Simulation summary

In_Hf point defect close to the interface of amorphous HfO₂ on amorphous In₃GaZn₂O₈ (at a depth of 2.1 Å in amorphous HfO₂ from interface 1, 8-fold coordinated by O) was studied in r2SCAN (remark: one site in one model; a metastable level in HSE06; involves a charge at which the stack's own anions bond to each other; the same calculation in HSE06 missed its lab check), where its transition level above valence band of amorphous In3GaZn2O8 (+1/0) equals 0.15 eV.